Calculated properties

[r2SCAN] Ba3(PSe4)(PO4) in #2: mean electron effective mass = 0.73 m_e
[r2SCAN] Zr4Ru3Pd in #47: mean Bader charge (Zr) = 1.54 e, mean Bader charge (Ru) = -1.58 e, mean Bader charge (Pd) = -1.40 e
[r2SCAN] Y5ScAl4 in #123: site moments (Sc) = 0.85 μB
[r2SCAN+rVV10] RbNa2PmI6 in #146: distance to the next valence band = 0.00 eV